Simulation summary

monoclinic ordered W₀.₃₇₅Mo₀.₆₂₅N (Cm), W_Mo× (site 3 of 3), vs. pure elements, 32 atoms/cell; r2SCAN; formation enthalpy 0.51 eV
trigonal BaCdSnH₂ (P3m1), Sn_Cd×, vs. pure elements, 40 atoms/cell; r2SCAN; formation enthalpy 0.95 eV
Hf3S4Se2 (P-3m1), neutral Cu interstitial, 36-atom cell, from the pure elements; PBE+D3(BJ); formation enthalpy 0.33 eV
trigonal ordered Ge₀.₅Si₀.₅C (P3m1), Vac_C× (next to 4 Ge), biaxially strained by -1% in the (0001) plane, supercell of 32 atoms, pure-element chemical potentials; PBEsol; formation enthalpy 1.77 eV
monoclinic ordered W₀.₅Mo₀.₅Ge₀.₇₅Si₁.₂₅ (Pm), Ge_Mo× (next to 3 Ge and 7 Si), vs. pure elements, 24 atoms/cell; PBEsol; formation enthalpy 5.12 eV
Fe2Co3 (I4/mmm), neutral Fe-on-Co antisite (14-fold site), 25-atom cell, Fe-rich; MACE-MPA-0 (machine-learned potential); formation enthalpy -0.16 eV
tetragonal ordered Sn₀.₅Ge₀.₅Se₂ (I-4), Vac_Ge×, biaxially strained by +0.8% in the (001) plane, supercell of 30 atoms, pure-element chemical potentials; r2SCAN+rVV10 (remark: doubtful: it includes the strain energy of another functional's geometry); formation enthalpy 2.40 eV
triclinic BiSbAs₂O₁₀ (P-1), Sb_As×, vs. pure elements, 28 atoms/cell; SevenNet-l3i5 (machine-learned potential); formation enthalpy 0.45 eV
Mo2SSe2Te (P3m1), neutral Te-on-Mo antisite (next to 3 S and 3 Se), 24-atom cell, from the pure elements; r2SCAN+rVV10 (remark: doubtful: it includes the strain energy of another functional's geometry); formation enthalpy 5.72 eV
hexagonal AgYO₂ (P6₃/mmc), Cuᵢ×, vs. pure elements, 32 atoms/cell; PBEsol; formation enthalpy 2.10 eV
monoclinic ordered Sc₂Hf₀.₅Zr₀.₅O₅ (Pm), Vac_O× (next to 2 Sc and 1 Zr), vs. pure elements, 32 atoms/cell; PBEsol; formation enthalpy 6.74 eV
Cd2Zn3SeTe4 (Cm), neutral Zn-on-Te antisite (site 4 of 4), 30-atom cell, from the pure elements; PET-OMat-S (machine-learned potential); formation enthalpy 3.15 eV
TaSnS4 (P-3m1), neutral H interstitial, 24-atom cell, from the pure elements; LDA (remark: doubtful: it includes the strain energy of another functional's geometry); formation enthalpy 0.34 eV
tetragonal Co₂ZrSi₂ (I4/mmm), Vac_Si×, vs. pure elements, 25 atoms/cell; PBE (remark: doubtful: it includes the strain energy of another functional's geometry); formation enthalpy 3.29 eV
HfSnO4 (Cmmm), neutral Hf vacancy, 24-atom cell, from the pure elements; PET-OMat-S (machine-learned potential); formation enthalpy 16.99 eV
β-Si₃N₄, Siᵢ×, 28-atom supercell, N-rich conditions; RPBE (remark: doubtful: it includes the strain energy of another functional's geometry); formation enthalpy 8.81 eV